- wurtzite ZnO, Cu_{Zn}-F_{O} pair, charge +1, spin 1/2, about Cs symmetry, nucleus: Zn with 4 O at 1.96 to 1.97 Å, 3.32 Å from the atom with the most spin, mean of 2 alike: DD-PBE0 on HSE06 geometries ⁶⁷Zn quadrupolar coupling constant CQ 3.42 MHz, site spin magnetisation (Voronoi-cell integration) 0.000 electrons